| crystal | symmetry | system | functional | remark | result |
|---|---|---|---|---|---|
| zincblende zinc sulfide | F-43m | hydrogen-hydrogen pair (H<sub>i</sub>–H<sub>i</sub>), charge 0, atom: S with 4 Zn at 2.32 to 2.37 Å, 2.8 Å from the defect | PBEsol ΔSCF on r²SCAN geometries | such values missed their lab check, which had only other elements | core-level S 2p binding-energy shift (relative to the perfect crystal) -0.09 eV |
| 4H-silicon carbide | P6<sub>3</sub>mc | oxygen-sulfur pair (O<sub>C</sub>–S<sub>C</sub>), 4H polytype, charge 0, on the C site with 4 Si at 1.89 Å and the C site with 4 Si at 1.88 to 1.90 Å, atom: S with 4 Si at 2.12 to 2.58 Å and 1 O at 2.44 Å, part of the defect | HSE06 ΔSCF on r²SCAN geometries | such values missed their lab check, which had only other elements | core-level S 2p binding-energy shift (relative to S on C's site at charge +2) -1.64 eV |
| beta-gallium oxide | - | beryllium-sulfur pair (Be<sub>Ga</sub>–S<sub>O</sub>), charge +1, on the Ga site with 4 O at 1.84 to 1.87 Å and the O site with 3 Ga at 1.84 to 1.94 Å, atom: S with 1 O at 1.71 Å, 1 Be at 2.14 Å and 2 Ga at 2.34 to 2.61 Å, part of the defect | HSE06 ΔSCF on r²SCAN geometries | such values missed their lab check, which had only other elements | core-level S 2p binding-energy shift (relative to S on O's site at charge 0) 2.30 eV |
| 2H-MoS2 | P63/mmc | Ti on Mo's site next to interstitial H, 2H polytype, at the measured lattice, charge -1, atom: S with 1 H at 1.36 Å, 2 Mo at 2.38 Å and 1 Ti at 2.39 Å, 1.4 Å from the defect | PBEsol ΔSCF on r²SCAN geometries | such values missed their lab check, which had only other elements | core-level S 2p binding-energy shift (relative to the perfect crystal) 0.85 eV |